Simulation summary

1. C vacancy near the interface of SiO2 on 4H-SiC(11-20), at a depth of 3.8 Å in the 4H-SiC from interface 1, site bound to 4 Si: r2SCAN meta-GGA (remark: one site in one model; the same calculation in HSE06 missed its lab check) trap energy ET − EV for the +2/+1 transition, with EV of 4H-SiC 1.12 eV, trap energy ET − EV for the +1/0 transition, with EV of 4H-SiC 1.41 eV, trap energy ET − EV for the 0/-2 transition, with EV of 4H-SiC 2.39 eV